- ordered AgAlTe₁.₅S₀.₅ (C2): r2SCAN meta-GGA electronic permittivity by r2SCAN 7.10
- BaThAlP₃ (Cmcm): r2SCAN meta-GGA electronic permittivity by r2SCAN 8.64
- Cr₂HfO₈ (P-3m1): r2SCAN meta-GGA electronic permittivity by r2SCAN 4.37
- CsErS₂ (P6₃/mmc): r2SCAN meta-GGA electronic permittivity by r2SCAN 4.68
- ordered MgTe₀.₂Se₀.₆S₀.₂ (R-3m): r2SCAN meta-GGA electronic permittivity by r2SCAN 6.00
- ZnBe₃Te₄ (P6₃mc): r2SCAN meta-GGA electronic permittivity by r2SCAN 7.06
- beta-HfNBr: r2SCAN meta-GGA electronic permittivity by r2SCAN 5.31
- C₂SF₆ (P2₁/m): r2SCAN meta-GGA electronic permittivity by r2SCAN 2.10
- BaAgInSe₃ (Cmcm): r2SCAN meta-GGA electronic permittivity by r2SCAN 9.27
- ordered Mg₀.₂₅Hg₀.₅Cd₀.₂₅Te (I-42m): r2SCAN meta-GGA electronic permittivity by r2SCAN 8.90
- La₂AlRhO₆ (R-3): r2SCAN meta-GGA electronic permittivity by r2SCAN 5.39
- BaPaTaO₆ (P312): r2SCAN meta-GGA electronic permittivity by r2SCAN 3.76
- Ba₃MgSi₂O₈ (P-3m1): r2SCAN meta-GGA electronic permittivity by r2SCAN 3.28
- OsIrSiP₇ (P1): r2SCAN meta-GGA electronic permittivity by r2SCAN 14.70
- ordered Ge₀.₅Si₀.₅ (R-3m): r2SCAN meta-GGA electronic permittivity by r2SCAN 13.49
- RbTaSe₂ (P6₃/mmc): r2SCAN meta-GGA electronic permittivity by r2SCAN 10.82
- Tl4Ti3S14 (C2/c): r2SCAN meta-GGA electronic permittivity by r2SCAN 7.79
- Rb₆K₂Na₃InAl₄F₂₄ (R-3m): r2SCAN meta-GGA electronic permittivity by r2SCAN 2.14
- RbKAgSeCl (Cmc2₁): r2SCAN meta-GGA electronic permittivity by r2SCAN 4.49
- Sn₃O₄F₄ (C2/c): r2SCAN meta-GGA electronic permittivity by r2SCAN 3.11
- BaPbGaTaO₆ (F-43m): r2SCAN meta-GGA electronic permittivity by r2SCAN 5.25
- ZnIn₂GeN₄ (Pna2₁): r2SCAN meta-GGA electronic permittivity by r2SCAN 6.93
- delafossite AgAlO₂ (R-3m): r2SCAN meta-GGA electronic permittivity by r2SCAN 5.31
- GeSeS (P2₁/c): r2SCAN meta-GGA electronic permittivity by r2SCAN 5.71
- W(N₃)₆ (P-3): r2SCAN meta-GGA electronic permittivity by r2SCAN 3.31
- K₁₂Cd₆Te₁₁ (Cm): r2SCAN meta-GGA electronic permittivity by r2SCAN 4.81
- wurtzite ZnS: r2SCAN meta-GGA electronic permittivity by r2SCAN 5.38; vs experiment: ZnS (zincblende, F-43m): electronic permittivity = 5.14
- Si₂As₂H₇ (P-1): r2SCAN meta-GGA electronic permittivity by r2SCAN 3.39
- Ag₂MgSiSe₄ (I-4): r2SCAN meta-GGA electronic permittivity by r2SCAN 6.18
- CuInSi₂P₄ (I-4): r2SCAN meta-GGA electronic permittivity by r2SCAN 11.28
- InAl(BO3)2 (R32): r2SCAN meta-GGA electronic permittivity by r2SCAN 3.25
- AlGeTe (R-3m): r2SCAN meta-GGA electronic permittivity by r2SCAN 8.98